According to rSCAN, copper(II) sulfide (P6₃mc) (remark: doubtful: it includes the strain energy of another functional's geometry) has a total energy with respect to the C2/m structure of -65.60 meV/atom.
According to HSE06, rutile germanium dioxide (P4₂/mnm) (remark: doubtful: two programs disagree under PBEsol) has a total energy with respect to the C2/m structure of -47.33 meV/atom.